First-principles data

With DFT-PBE, we obtain for orthorhombic LaTiNS2 (space group I2_12_12_1) (remark: doubtful: so small a gap may close between the k-points) a calculated band gap of 0.08 eV. Calculations on monoclinic ordered Sn0.5Ge0.5O2 (space group P2/c) (biaxially strained by +1% in the (001) plane) with SCAN yield a calculated band gap of 1.55 eV. With DFT-PBEsol, we obtain for rhombohedral Ta3WC4 (space group R-3m) (+2% uniaxial deformation along [0001], cell otherwise fixed) a calculated band gap of 0.00 eV. With hybrid DFT (HSE06), we obtain for trigonal ordered Sn0.5Ge0.25Si0.25 (space group P3m1) (at p = 4.5 GPa) a calculated band gap of 0.42 eV.